Compound, Symmetry, Functional, Opposite-spin valence band edge below the VBM [eV], Onset of opposite-spin states above the bottom of the conduction band [eV]
BaNpS3, Pnma, r2SCAN+rVV10, 0.83, 0.96
VO(SO4)·3H2O, P2_1/c, r2SCAN+U+rVV10, 1.59, 0.73
Ni3Sn2V(PO4)6, R3, r2SCAN+U, 0.13, 0.84
Rb3Y2PuSe6, C2/m, r2SCAN+rVV10, 0.96, 0.59
Sr3CrP3, Cmce, r2SCAN+rVV10, 0.72, 0.58
Tb2Co(SO4)2(TeO3)2, P-1, r2SCAN+U, 0.05, 0.37
KLiNpBr5, C2/c, r2SCAN+U, 1.49, 0.83
Sr3AtO7, Cm, r2SCAN meta-GGA, 0.10, 0.11
Mn3W(PO4)6, R3, r2SCAN+U, 0.02, 0.17
Am(CO3)F, P-62m, r2SCAN meta-GGA, 0.12, 0.00
Sr2Fe3Sb(PO4)6, R3, r2SCAN+U, 0.18, 0.11
LiUCl5, C2/c, r2SCAN+U, 1.30, 0.99
Li4RhSiO6, C2, r2SCAN meta-GGA, 0.26, 2.52
Na2CuCoF6, P2_1/c, r2SCAN+U, 0.68, 2.44
C24H22CuN4O4, P-1, r2SCAN+rVV10, 0.07, 1.19
LiCrSnF6, P312, r2SCAN+U, 0.37, 0.93
C2H10CeCl3O3, P-1, r2SCAN+rVV10, 2.68, 0.87
CuMnCr2O6, P1, r2SCAN+U, 1.13, 1.51
Cu4O(PO4)2, Pnma, r2SCAN+U, 0.08, 0.26
MnVF6, P-1, r2SCAN+U, 2.98, 0.95
SrMo(BO3)2, R-3, r2SCAN+U, 1.36, 1.22
Tl3VCl6, P2_1/c, r2SCAN+U+rVV10, 0.53, 1.12
Rb2Pu3TiO12, R-3, r2SCAN+U, 0.63, 0.62
MnRh5S8, F-43m, r2SCAN meta-GGA, 0.03, 0.47